DFT (PBEsol) predicts that Hg$_2$P$_2$Yb [#164] (remark: doubtful: the average over energy may be far from the value at the Fermi level itself, and can even change the other way) has an electronic DOS in a window of about ±0.2 eV centered on the Fermi energy of 0.520 states/eV per atom.
vdW-DF2 predicts that Al$_2$Ni$_4$SnY [#166] (on the lattice of YNi4GaAl2) has an electronic DOS in a window of about ±0.2 eV centered on the Fermi energy of 0.630 states/eV per atom.
r²SCAN+SOC gives molybdenum mononitride (MoN) [#194] (-0.5% biaxial strain in the (11-20) plane) an electronic DOS in a window of about ±0.2 eV centered on the Fermi energy of 0.356 states/eV per atom.
r2SCAN meta-GGA predicts that HfRh$_5$Y$_4$ [#123] (+0.5% uniaxial strain along [001]) has an electronic DOS in a window of about ±0.2 eV centered on the Fermi energy of 0.462 states/eV per atom and an axial stress under uniaxial loading (tensile positive) of 0.861 GPa.
mTASK predicts that Nb$_3$S$_5$Te [#157] has an electronic DOS in a window of about ±0.2 eV centered on the Fermi energy of 0.555 states/eV per atom.
MS-PBEl predicts that Fe2MnNi [Fm-3m] has an electronic DOS in a window of about ±0.2 eV centered on the Fermi energy of 1.166 states/eV per atom, an average v$_F$ of 1.777 10⁵ m/s, a spin polarization P close to the Fermi level of -7.44 % and a largest local spin magnetic moment μ$_{spin}$ of 2.748 Bohr magnetons.
HSE03 gives AuSi$_4$ [#68] (remark: doubtful: the k-mesh, or the interpolation on it, may be too coarse) an electronic DOS in a window of about ±0.2 eV centered on the Fermi energy of 0.333 states/eV per atom.
TASK gives O$_4$WY [#65] an electronic DOS in a window of about ±0.2 eV centered on the Fermi energy of 0.405 states/eV per atom.